{"formula": "ZnO", "case": "nitrogen interstitial migration, path: the lowest for long-range travel, charge +1", "xc": "r2SCAN", "remark": "a rival form or path lies close; the supercell may bias an open shell's anisotropy; not checked against measurements", "lowest eigenvalue of the saddle-point elastic dipole tensor relative to the orientation-averaged ground state (positive for lattice expansion) [eV]": -5.4, "intermediate principal value of the saddle-point elastic dipole tensor relative to the orientation-averaged ground state (positive = expansive) [eV]": -3.0, "largest principal value of the saddle-point elastic dipole tensor relative to the orientationally averaged ground-state dipole tensor (positive for lattice expansion) [eV]": -1.7}
{"formula": "hexagonal La2O3", "sg": "P-3m1", "case": "tin interstitial migration, path: the lowest for long-range travel within one plane, charge +4", "xc": "PBEsol", "remark": "a rival form or path lies close; not checked against measurements", "lowest eigenvalue of the saddle-point elastic dipole tensor relative to the orientation-averaged ground state (positive for lattice expansion) [eV]": 1.2, "intermediate principal value of the saddle-point elastic dipole tensor relative to the orientation-averaged ground state (positive = expansive) [eV]": 6.2, "largest principal value of the saddle-point elastic dipole tensor relative to the orientationally averaged ground-state dipole tensor (positive for lattice expansion) [eV]": 11.8}
{"formula": "CuAu-I ordered InGaAs2", "sg": "P-4m2", "case": "Cl migration by the interstitial mechanism, an ordered alloy, path: the lowest for long-range travel within one plane, charge +1", "xc": "HSE06", "remark": "a rival form or path lies close; not checked against measurements", "lowest eigenvalue of the saddle-point elastic dipole tensor relative to the orientation-averaged ground state (positive for lattice expansion) [eV]": -4.1, "intermediate principal value of the saddle-point elastic dipole tensor relative to the orientation-averaged ground state (positive = expansive) [eV]": -0.9, "largest principal value of the saddle-point elastic dipole tensor relative to the orientationally averaged ground-state dipole tensor (positive for lattice expansion) [eV]": 8.4}
{"formula": "AlN", "case": "carbon interstitial migration, path: the lowest for long-range travel within one plane, charge +2", "xc": "PBEsol", "remark": "a rival form or path lies close; not checked against measurements", "lowest eigenvalue of the saddle-point elastic dipole tensor relative to the orientation-averaged ground state (positive for lattice expansion) [eV]": -13.0, "intermediate principal value of the saddle-point elastic dipole tensor relative to the orientation-averaged ground state (positive = expansive) [eV]": -2.4, "largest principal value of the saddle-point elastic dipole tensor relative to the orientationally averaged ground-state dipole tensor (positive for lattice expansion) [eV]": -0.6}
{"formula": "Al", "case": "vacancy-assisted diffusion of substitutional platinum on aluminum sites, path: the lowest for long-range travel", "xc": "r2SCAN", "remark": "the same calculation in PBEsol missed its lab check", "lowest eigenvalue of the saddle-point elastic dipole tensor relative to the orientation-averaged ground state (positive for lattice expansion) [eV]": 1.5, "intermediate principal value of the saddle-point elastic dipole tensor relative to the orientation-averaged ground state (positive = expansive) [eV]": 5.5, "largest principal value of the saddle-point elastic dipole tensor relative to the orientationally averaged ground-state dipole tensor (positive for lattice expansion) [eV]": 6.8}
{"formula": "InGaZnO4", "sg": "P2/m", "case": "N migration by the interstitial mechanism, with its cations ordered, path: the lowest for long-range travel along one line, charge -1", "xc": "PBEsol", "remark": "a rival form or path lies close; not checked against measurements", "lowest eigenvalue of the saddle-point elastic dipole tensor relative to the orientation-averaged ground state (positive for lattice expansion) [eV]": -5.8, "intermediate principal value of the saddle-point elastic dipole tensor relative to the orientation-averaged ground state (positive = expansive) [eV]": -3.6, "largest principal value of the saddle-point elastic dipole tensor relative to the orientationally averaged ground-state dipole tensor (positive for lattice expansion) [eV]": 6.1}
{"formula": "monoclinic HfO2", "sg": "P2_1/c", "case": "cobalt interstitial migration, path: the lowest for long-range travel within one plane, charge 0", "xc": "r2SCAN", "remark": "a rival form or path lies close; the supercell may bias an open shell's anisotropy; not checked against measurements", "lowest eigenvalue of the saddle-point elastic dipole tensor relative to the orientation-averaged ground state (positive for lattice expansion) [eV]": 0.2, "intermediate principal value of the saddle-point elastic dipole tensor relative to the orientation-averaged ground state (positive = expansive) [eV]": 15.7, "largest principal value of the saddle-point elastic dipole tensor relative to the orientationally averaged ground-state dipole tensor (positive for lattice expansion) [eV]": 18.5}
{"formula": "Nb", "case": "vacancy-assisted diffusion of substitutional platinum on niobium sites, path: the lowest for long-range travel", "xc": "PBEsol", "remark": "an unconfirmed saddle; this method missed its lab check", "lowest eigenvalue of the saddle-point elastic dipole tensor relative to the orientation-averaged ground state (positive for lattice expansion) [eV]": -2.6, "intermediate principal value of the saddle-point elastic dipole tensor relative to the orientation-averaged ground state (positive = expansive) [eV]": 2.8, "largest principal value of the saddle-point elastic dipole tensor relative to the orientationally averaged ground-state dipole tensor (positive for lattice expansion) [eV]": 2.8}
{"formula": "3C-SiC", "sg": "F-43m", "case": "Co migration by the interstitial mechanism, path: the lowest for long-range travel, charge 0", "xc": "HSE06", "remark": "not checked against measurements", "lowest eigenvalue of the saddle-point elastic dipole tensor relative to the orientation-averaged ground state (positive for lattice expansion) [eV]": -4.2, "intermediate principal value of the saddle-point elastic dipole tensor relative to the orientation-averaged ground state (positive = expansive) [eV]": 11.5, "largest principal value of the saddle-point elastic dipole tensor relative to the orientationally averaged ground-state dipole tensor (positive for lattice expansion) [eV]": 11.7}
{"formula": "cubic diamond (C)", "case": "bromine interstitial migration, path: the lowest for long-range travel, charge -1", "xc": "r2SCAN", "remark": "depends on the cell's size; this method missed its lab check", "lowest eigenvalue of the saddle-point elastic dipole tensor relative to the orientation-averaged ground state (positive for lattice expansion) [eV]": -40.2, "intermediate principal value of the saddle-point elastic dipole tensor relative to the orientation-averaged ground state (positive = expansive) [eV]": 0.9, "largest principal value of the saddle-point elastic dipole tensor relative to the orientationally averaged ground-state dipole tensor (positive for lattice expansion) [eV]": 26.4}
{"formula": "hcp Ru", "sg": "P63/mmc", "case": "Pt migration by the vacancy mechanism, path: the lowest for long-range travel within one plane, on Ru's site, paired with a vacancy of Ru", "xc": "PBEsol", "remark": "a rival form or path lies close; this method missed its lab check", "lowest eigenvalue of the saddle-point elastic dipole tensor relative to the orientation-averaged ground state (positive for lattice expansion) [eV]": 0.8, "intermediate principal value of the saddle-point elastic dipole tensor relative to the orientation-averaged ground state (positive = expansive) [eV]": 6.4, "largest principal value of the saddle-point elastic dipole tensor relative to the orientationally averaged ground-state dipole tensor (positive for lattice expansion) [eV]": 10.5}
{"formula": "HfZrO4", "sg": "Pc", "case": "Pt migration by the interstitial mechanism, an ordered alloy, path: the lowest for long-range travel along one line, charge 0", "xc": "r2SCAN", "remark": "a rival form or path lies close; not checked against measurements", "lowest eigenvalue of the saddle-point elastic dipole tensor relative to the orientation-averaged ground state (positive for lattice expansion) [eV]": -12.9, "intermediate principal value of the saddle-point elastic dipole tensor relative to the orientation-averaged ground state (positive = expansive) [eV]": 0.1, "largest principal value of the saddle-point elastic dipole tensor relative to the orientationally averaged ground-state dipole tensor (positive for lattice expansion) [eV]": 14.4}